Calculated properties

Crystal  Space group  Case  Method  Result
monoclinic Cd1 In4 Sb4 Se1  Cm, no. 8  neutral antimony vacancy (VSb) (site 1 of 4), 30-site supercell  DFT-PBEsol  mean outward NN displacement Δr around the defect -0.512 Å; largest atomic shift in the host crystal 0.566 Å
monoclinic Ba1 Cs2 S4 Sn2  C2/m, no. 12  (010)-oriented surface, 6.2 Å thin film  DFT-HSE06  E_surf 0.29 J/m^2
orthorhombic Al2 Ti1  Cmmm, no. 65  aluminum-site arsenic (AsAl) (site 3 of 3), 1/24 substitution  DFT-r2SCAN  substitution energy 0.11 eV
monoclinic Mo1 Nb2 W8  C2/m, no. 12  (100)-oriented surface, 15.6 Å thin film  r2SCAN+SOC  density of electronic states g(E) within roughly 0.2 eV on either side of the Fermi level 0.567 states/eV per atom
ThFe2Ge2  I4/mmm  -  r2SCAN+rVV10  density of electronic states g(E) within roughly 0.4 eV on either side of the Fermi level 0.675 states/eV per atom
ZrCrGe  P-62m  -  PBEsol+DMFT  largest persistent d-electron local moment in the paramagnet 1.795 μ_B; largest instantaneous d-shell magnetic moment 2.659 μ_B; mass enhancement factor 3.070
hexagonal Cu3 Mg1 Ni2  P6/mmm, no. 191  magnesium-site zinc (ZnMg), 1/6 substitution  DFT-r2SCAN  density of electronic states g(E) within roughly 0.4 eV on either side of the Fermi level 0.645 states/eV per atom
monoclinic NaSbS2  C2/c  (001) surface, 5.7 Å film  DFT-PBEsol  VBM depth below vacuum 4.99 eV